TiCoRu3Si10 [R3m] by PET-OMat-S (machine-learned potential) → bulk modulus 148 GPa
AlB2As2P [P3m1] by GGA-PBEsol → density 4.082 g/cm³, mean distance to the nearest neighbour 2.114 Å, lattice constant a 3.467 Å, lattice constant c 17.93 Å, mean distance from the As site to its first shell of neighbours 2.235 Å
Cd5ZnS5Se [P3m1] by GGA-PBEsol → mean electron effective mass 0.11 m_e
IrCo [R-3m], -0.8% biaxial strain in the (0001) plane by GGA-PBEsol → strain normal to the (0001) plane 0.393 %
blue gold (AuIn2) by PET-MAD-S 1.6 (machine-learned potential) → bulk modulus 63 GPa
HfSi2O6 [C222], at 4 gigapascals by GGA-PBE → longest distance from Si to its first shell of neighbours 1.619 Å, change in volume -3.775 %
ZrSnSe2Te2, nanosheet, uniaxial Δa/a_0 = +4.8%, with a the shortest lattice vector by r²SCAN → density of states within about 0.2 eV of the Fermi level 0.280 states/eV per atom
Na2H2AsCl [Pm] by GGA-PBE → volume 20.6 Å³/atom